Simulation summary

polar orthorhombic (Pca21) HfO2 with Al on 12.5% of the cation sites and compensating vacancies on 3.12% of the O sites, with the dopants filling adjacent cation planes in turn, normal to the polar phase's c axis, stress-free, Hf28Al4O62 cell by DFT-PBEsol (remark: not checked against measurements; uncertain, as one strain is very soft) -> Hill bulk modulus 173 GPa, Hill shear modulus 76 GPa
polar orthorhombic HfO2 (space group Pca2_1) with 3.12% of the cations replaced by Ba and 6.25% by Nb, zero stress, one Hf29Nb2BaO64 special quasirandom structure (SQS) by DFT (LDA) (remark: not checked against measurements) -> Hill bulk modulus 222 GPa, Hill shear modulus 111 GPa
polar orthorhombic (Pca21) Hf0.5Zr0.5O2 with Gd on 12.5% of the cation sites, Ti on 6.25% of the cation sites and compensating vacancies on 3.12% of the O sites, stress-free, one quasi-random Hf13Zr13Gd4Ti2O62 cell by DFT-PBEsol (remark: not checked against measurements; the polar phase is strongly distorted) -> Hill bulk modulus 203 GPa, Hill shear modulus 87 GPa
polar orthorhombic (space group No. 29) Hf0.5Zr0.5O2 co-substituted with Gd (6.25% of cation sites) and Ga (6.25% of cation sites) plus compensating O-site vacancies (3.12% of O sites), zero stress, one Hf14Zr14Gd2Ga2O62 special quasirandom structure (SQS) by DFT (LDA) (remark: not checked against measurements) -> Hill bulk modulus 222 GPa, Hill shear modulus 94 GPa
Er-substituted m-phase HfO2 (P21/c) with an Er cation fraction of 12.5% and a compensating O-vacancy fraction of 3.12%, zero stress, one Hf28Er4O62 special quasirandom structure (SQS) by r2SCAN+rVV10 (remark: not checked against measurements) -> Hill bulk modulus 192 GPa, Hill shear modulus 94 GPa
polar orthorhombic Hf0.5Zr0.5O2 (space group Pca2_1) with 12.5% of the cations replaced by Gd and 12.5% by Nb, zero stress, one Hf12Zr12Gd4Nb4O64 special quasirandom structure (SQS) by DFT-r2SCAN (remark: not checked against measurements; uncertain, as one strain is very soft) -> Hill bulk modulus 171 GPa, Hill shear modulus 95 GPa
Hf0.5Zr0.5O2 in the polar orthorhombic Pca2_1 structure with Mo replacing 12.5% of the cations and 6.25% of the cation sites left empty for charge compensation, zero stress, one Zr14Hf12Mo4O64 special quasirandom structure (SQS) by DFT-PBEsol (remark: not checked against measurements; uncertain, as one strain is very soft) -> Hill bulk modulus 138 GPa, Hill shear modulus 55 GPa
polar orthorhombic (Pca21) HfO2 with Y on 12.5% of the cation sites and compensating vacancies on 3.12% of the O sites, with the dopants filling adjacent cation planes in turn, normal to the polar phase's a axis, stress-free, Hf28Y4O62 cell by r2SCAN+rVV10 (remark: not checked against measurements) -> Hill bulk modulus 218 GPa, Hill shear modulus 98 GPa
polar orthorhombic (Pca21) ZrO2 with Er on 12.5% of the cation sites and compensating vacancies on 3.12% of the O sites, stress-free, one quasi-random Zr28Er4O62 cell by DFT-PBEsol (remark: not checked against measurements; a more distorted form of the stress-free polar phase is lower) -> Hill bulk modulus 203 GPa, Hill shear modulus 87 GPa
polar orthorhombic ZrO2 (space group Pca2_1) with 12.5% of the cations replaced by Nb and 6.25% of the anions replaced by N, zero stress, one Zr28Nb4O60N4 special quasirandom structure (SQS) by DFT-HSE06 (remark: not checked against measurements) -> Hill bulk modulus 204 GPa, Hill shear modulus 108 GPa
Te-substituted Pca2₁ HfO2, 12.5% of cation sites, zero stress, one Hf28Te4O64 special quasirandom structure (SQS) by DFT-HSE06 (remark: not checked against measurements) -> Hill bulk modulus 199 GPa, Hill shear modulus 104 GPa
polar orthorhombic (Pca21) HfO2 with Sn on 18.8% of the cation sites, stress-free, one quasi-random Hf26Sn6O64 cell by DFT-PBEsol (remark: not checked against measurements; uncertain, as one strain is very soft) -> Hill bulk modulus 166 GPa, Hill shear modulus 100 GPa
monoclinic (P21/c) ZrO2 with La on 6.25% of the cation sites and H on 3.12% of the anion sites, stress-free, one quasi-random Zr30La2O62H2 cell by r2SCAN+rVV10 (remark: not checked against measurements) -> Hill bulk modulus 154 GPa, Hill shear modulus 85 GPa
Sc-doped monoclinic ZrO2 (P21/c) with 6.25% of cation sites doped, charge-compensating O vacancies on 1.56% of O sites and uncompensated O vacancies on a further 1.56%, zero stress, one Zr30Sc2O62 special quasirandom structure (SQS) by r2SCAN+rVV10 (remark: not checked against measurements) -> Hill bulk modulus 167 GPa, Hill shear modulus 88 GPa
polar orthorhombic (space group No. 29) Hf0.5Zr0.5O2 co-substituted with Gd (6.25% of cation sites) and Sc (6.25% of cation sites) plus compensating O-site vacancies (3.12% of O sites), zero stress, one Hf14Zr14Gd2Sc2O62 special quasirandom structure (SQS) by DFT-r2SCAN (remark: not checked against measurements; the polar phase is strongly distorted) -> Hill bulk modulus 198 GPa, Hill shear modulus 86 GPa
polar orthorhombic (Pca21) Hf0.5Zr0.5O2 with Se on 3.12% of the anion sites, zero stress, one Hf16Zr16O62Se2 special quasirandom structure (SQS) by DFT-HSE06 (remark: not checked against measurements) -> Hill bulk modulus 199 GPa, Hill shear modulus 94 GPa